* an O vacancy with added H near the interface of amorphous HfO2 on amorphous InGaZn4O7, 0.2 Å into the amorphous HfO2 from interface 1: HSE06 (remark: one site in one model; one charge is only metastable; the passivant doesn't stay bonded at the defect; includes a wider rearrangement of the stack; this method missed its lab check) thermodynamic transition level ε(+3/+1) relative to the valence band maximum of amorphous InGaZn4O7 3.40 eV
* a-Al2O3/a-InGaZn4O7 interface with a nearby oxygen vacancy, 0.1 Å deep in a-Al2O3, measured from interface 1: TASK (remark: one site in one model; a metastable level in HSE06; the same calculation in HSE06 missed its lab check) thermodynamic transition level ε(+1/0) relative to the valence band maximum of amorphous InGaZn4O7 1.46 eV